Simulation summary

When OsSi (P213) is measured, the formation enthalpy is -65.2 kJ/mol (298 K). When FeSi-type osmium monosilicide is calculated with PET-MAD-S 1.6 (machine-learned potential), the formation enthalpy is -0.36 eV/atom.
We ran r2SCAN on a HfCoNiSi2(100) slab (space group No. 119) (thickness t = 5.5 Å) (remark: doubtful: the cell's symmetry or starting geometry may have kept it from a lower structure) and found that its mean nearest-neighbour distance is 2.313 Å, its slab thickness between the outermost nuclei is 4.146 Å and its shortest interatomic contact is 2.169 Å.
When the (101) surface of CuO (cupric oxide) (space group No. 131) (thickness t = 5.0 Å) is calculated with PET-OMat-S (machine-learned potential), the surface energy σ is 0.55 J/m2.
We ran PBE on an In-on-Al substitution in HfTaAlC (space group No. 164) (1/8 substitution) and found that its unit-cell parameter a is 3.192 Å, its unit-cell parameter c is 14.23 Å, its mean dopant–neighbour distance over the 12 closest atoms is 3.093 Å and its ΔV_atom/V_atom is 1.023 %.
We ran PBEsol on the (110) surface of anatase IrO2 (space group I41/amd) (5.5 Å film) and found that its ionization potential is 5.64 eV.
We ran Stillinger-Weber (force field) on a zinc-blende mercury telluride(110) slab (thickness t = 13.8 Å) and found that its surface energy σ is 0.42 J/m2.
When Rb2ClI (space group P4/mmm) is calculated with PBEsol, the unit-cell parameter a is 4.124 Å and the unit-cell parameter c is 8.272 Å.
We ran PBE+D3(BJ) on the (10-10) surface of yuanjiangite (AuSn) (thickness t = 11.3 Å) (remark: doubtful: it includes the strain energy of another functional's geometry) and found that its surface energy σ is 0.95 J/m2.
We ran r2SCAN on a (110) surface slab of SiO2 (silica) (thickness ~11 Å, Se replacing the outermost O atoms) and found that its electron affinity (EA) is 3.78 eV.
We ran LDA on GeSb2SeTe3 (space group R3m) and found that its volume per atom is 28.5 Å³/atom.
When Mg5ZnO6 (space group No. 12) is calculated with revPBE, the calculated bandgap energy is 3.28 eV.
When a neutral Hf vacancy in HfNb2CN2 (space group No. 164) (supercell size: 24 atoms) is calculated with PBEsol, the D(E) averaged from about 0.4 eV below to about 0.4 eV above E_F is 0.287 states/eV per atom.
When neutral interstitial Ca in CaSbAsO6 (space group No. 149) (27-atom supercell, elemental reference states) is calculated with PBE (remark: doubtful: it includes the strain energy of another functional's geometry), the E_f is -0.15 eV.
When a NbNi2In(110) slab (space group No. 123) (thickness t = 6.6 Å) is calculated with PET-OMat-S (machine-learned potential), the surface energy σ is 1.31 J/m2.
We ran r2SCAN on the (100) surface of GePb2 (space group I-4m2) (7.0 Å film) and found that its work function Φ is 4.15 eV.
We ran r2SCAN on a (001) surface slab of TiSi2 (titanium disilicide) (thickness ~7 Å, Al replacing the outermost Si atoms) and found that its work function Φ is 4.50 eV.
We ran SevenNet-0 (machine-learned potential) on Zr4CN3 (space group No. 12) and found that its K_0 is 238 GPa.
When a Ga-on-Ge substitution in MnP-type platinum monogermanide (1/16 substitution) is calculated with PBEsol, the ΔE_sub is -0.57 eV.
We ran LDA on a Ti-on-In substitution (next to 2 As and 2 Sb) in In2Al2AsSb3 (space group No. 25) (1/8 substitution) and found that its M_tot per cell is 0.933 Bohr magnetons and its highest spin moment of any atom is 0.824 Bohr magnetons.
When In3PAsSb (space group Cm) is calculated with MACE-MPA-0 (machine-learned potential), the volume per atom is 30.4 Å³/atom.
When a 2D form of MgSbSe3 (space group No. 148) (3 ML) is calculated with PBE+D3(BJ), the mean nearest-neighbour distance is 2.561 Å, the separation of the outermost nuclei along the surface normal is 17.12 Å and the average spacing between adjacent layers is 6.749 Å.
We ran PBE on a Pb-on-Al substitution in WOs2Al (space group No. 225) (1/8 substitution) and found that its unit-cell parameter a is 6.208 Å, its mean dopant–neighbour distance over the 8 closest atoms is 2.762 Å and its ΔV_atom/V_atom is 2.290 %.
When a sheet of NbW3S4Se4 is calculated with r2SCAN, the D(E) averaged from about 0.4 eV below to about 0.4 eV above E_F is 0.348 states/eV per atom.
When a VNiSi(110) slab (space group No. 216) (thickness t = 5.7 Å) is calculated with PBE (remark: doubtful: it includes the strain energy of another functional's geometry), the surface energy σ is 2.11 J/m2.
When a NiIn2(101) slab (space group No. 140) (thickness t = 10.5 Å) is calculated with PBEsol (remark: doubtful), the D(E) averaged from about 0.2 eV below to about 0.2 eV above E_F is 0.562 states/eV per atom.
When a neutral Pt vacancy (next to 6 Ga and 6 Pt) in Pt5Ga3 (space group No. 65) (supercell size: 32 atoms) is calculated with r2SCAN, the D(E) averaged from about 0.4 eV below to about 0.4 eV above E_F is 0.306 states/eV per atom.
We ran LDA on an ordered PbS0.5Se0.5(11-20) slab (space group No. 166) (thickness t = 4.3 Å) (remark: doubtful: it includes the strain energy of another functional's geometry) and found that its surface energy σ is 0.33 J/m2.
We ran PBE on Bi substituting for W in NbWCN (space group Pmm2) (25% Bi) and found that its unit-cell parameter a is 2.938 Å, its unit-cell parameter b is 3.027 Å, its unit-cell parameter c is 5.166 Å, its mean dopant–neighbour distance over the 6 closest atoms is 2.434 Å and its ΔV_atom/V_atom is 6.342 %.
When a Ge-on-Si substitution in CoSi2 (cobalt disilicide) (space group No. 139) (1-in-16 doping, with +1% equibiaxial strain parallel to (001)) is calculated with PBEsol, the ΔE_sub is 0.71 eV.
When CoPtNi (space group No. 44) is calculated with SevenNet-l3i5 (machine-learned potential) (remark: without LO-TO splitting), the maximum zone-center phonon frequency (no LO-TO splitting) is 228 cm⁻¹.
We ran MACE-MPA-0 (machine-learned potential) on CaZrS3 (space group Pnma) and found that its formation enthalpy is -1.73 eV/atom.
We ran PBEsol on BaPbS2O6 (space group No. 11) and found that its mixing enthalpy with respect to Pnma PbSO3 and Pnma BaSO3 is 3.150 meV atom⁻¹.